Calculated properties

We ran HSE06 on the Sr-H pair (Sr(Hf)–Hᵢ) in monoclinic HfZrO₄ [Pc, No. 7] (ordered alloy structure) (remark: the host may rearrange around Sr_Hf–H_i(+1)) and found that its (-1/+1) transition level above the valence band is 1.10 eV and its (-1/+1) transition level below the conduction band is 4.48 eV.
We ran r2SCAN with HSE06 band edges on Co on Zn's site in CuZn2AlSe4 [I-42m] and found that its no. of unpaired electrons for defect charge 0 is 3 and its no. of unpaired electrons for defect charge -1 is 2.
When hexagonal ScCo₆Ge₄(10-11) [P-6m2, No. 187] (Co-terminated, with 3 Ge beneath) is calculated with r2SCAN, the WF is 4.51 eV.
We ran r2SCAN on the (10-14) surface of LiScS2 [R-3m] (ending in LiScS2 over LiScS2) and found that its average surface stress (f_xx + f_yy)/2 (positive in tension) is 0.9 N/m.
We ran r2SCAN+rVV10 on monoclinic PbBr₃ [C2/m, No. 12] and found that its E_f is -0.74 eV per atom.
We ran r2SCAN on rhombohedral Sc₄NiPt₂Zn(10-11) [R-3m, No. 166] (terminated by a half layer of Zn, with Sc beneath) and found that its WF is 3.50 eV.
When Ca on the Al site (Ca(Al)) in orthorhombic Ca₂Al₂O₅ [Fmmm, No. 69] (8g site at (0.32, 0, 0)) is calculated with r2SCAN with HSE06 band edges (remark: further charges may be stable), the no. of unpaired electrons for defect charge 0 is 1 and the no. of unpaired electrons for defect charge -1 is 0.00.
We ran r2SCAN+rVV10 on a hole trapped by its own lattice distortion in rhombohedral ZrS₂ [R-3m, No. 166] (remark: no self-trapped carrier was found) and found that its self-trapping energy E_ST is 0.00 eV.
We ran r2SCAN+U on a disordered solid solution of Ni₀.₇₅Fe₀.₂₅WO₄ [P2/c, No. 13] and found that its mean nearest-neighbour Ni–O distance is 2.07 Å and its mean nearest-neighbour Fe–O distance is 2.11 Å.
We ran r2SCAN on a dilute Cu impurity in perovskite SrIrO₃ (remark: it replaces Ir) and found that its E_sol at the solubility limit is -0.33 eV, its change in volume on solute incorporation is 0.2 Å³ per solute atom and its impurity moment μ_imp is 0.5 μB.
We ran r2SCAN+rVV10 with HSE06 band edges on Li replacing Mg (Li(Mg)) in monoclinic Mg₂HgTe₃ [Cc, No. 9] (at (0.0, 0.25, 0.5) on Wyckoff site 4a, growth optimized to form this defect) (remark: further charges may be stable) and found that its formation energy at the VBM for charge state +1 is 1.01 eV and its formation energy at the VBM for charge state -1 is 1.29 eV.
We ran r2SCAN on YbNi2B2C [I4/mmm] and found that its E_f is -0.51 eV per atom.